MgRuSbO6 in P42nm, at 300 K | DFT-r2SCAN | phonon frequency below which 50% of the heat is carried 80 cm⁻¹ | phonon frequency below which 90% of the heat is carried 170 cm⁻¹
BaNdGaO4 in P212121, for T = 300 K | DFT-r2SCAN | phonon frequency below which 50% of the heat is carried 45 cm⁻¹ | phonon frequency below which 90% of the heat is carried 135 cm⁻¹
AgFeCr4Se8 in F-43m, for T = 300 K | DFT-r2SCAN | phonon frequency below which 50% of the heat is carried 30 cm⁻¹ | phonon frequency below which 90% of the heat is carried 108 cm⁻¹
Ga2SbAs in I-42d, for T = 600 K | r2SCAN+rVV10 | phonon frequency below which 50% of the heat is carried 45 cm⁻¹ | phonon frequency below which 90% of the heat is carried 109 cm⁻¹
Zn2(TeO3)F2 in Pnma, at 300 K | DFT-r2SCAN | phonon frequency below which 50% of the heat is carried 51 cm⁻¹ | phonon frequency below which 90% of the heat is carried 178 cm⁻¹
AgAl5Te8 in P-42m, for T = 600 K | r2SCAN+rVV10 | phonon frequency below which 50% of the heat is carried 32 cm⁻¹ | phonon frequency below which 90% of the heat is carried 80 cm⁻¹
Sn2P2S6 in P21/c, at 300 K | DFT-r2SCAN | phonon frequency below which 50% of the heat is carried 26 cm⁻¹ | phonon frequency below which 90% of the heat is carried 142 cm⁻¹
BiNiIn2O6 in R3, at 300 K | r2SCAN+U | phonon frequency below which 50% of the heat is carried 39 cm⁻¹ | phonon frequency below which 90% of the heat is carried 121 cm⁻¹
FeGa2S4 in I-42m, for T = 600 K | DFT-r2SCAN | phonon frequency below which 50% of the heat is carried 51 cm⁻¹ | phonon frequency below which 90% of the heat is carried 108 cm⁻¹
potassium sodalite (K4Al3Si3O12Cl), for T = 600 K | DFT-r2SCAN | phonon frequency below which 50% of the heat is carried 51 cm⁻¹ | phonon frequency below which 90% of the heat is carried 461 cm⁻¹
Sr6ZrO8 in Fm-3m, for T = 300 K | DFT-r2SCAN | phonon frequency below which 50% of the heat is carried 52 cm⁻¹ | phonon frequency below which 90% of the heat is carried 152 cm⁻¹
ZnP3 in Pmmn, at 300 K | DFT-r2SCAN | phonon frequency below which 50% of the heat is carried 63 cm⁻¹ | phonon frequency below which 90% of the heat is carried 150 cm⁻¹
Mg2GeSiN4 in Pmn21, at 300 K | DFT-r2SCAN | phonon frequency below which 50% of the heat is carried 95 cm⁻¹ | phonon frequency below which 90% of the heat is carried 200 cm⁻¹
hexagonal Mn3Sn, for T = 600 K | DFT-r2SCAN | phonon frequency below which 50% of the heat is carried 81 cm⁻¹ | phonon frequency below which 90% of the heat is carried 169 cm⁻¹
BaSbAsO6 in P312, at 300 K | DFT-r2SCAN | phonon frequency below which 50% of the heat is carried 71 cm⁻¹ | phonon frequency below which 90% of the heat is carried 225 cm⁻¹
ZnMn2O6 in P-31m, at 600 K | r2SCAN+U | phonon frequency below which 50% of the heat is carried 91 cm⁻¹ | phonon frequency below which 90% of the heat is carried 298 cm⁻¹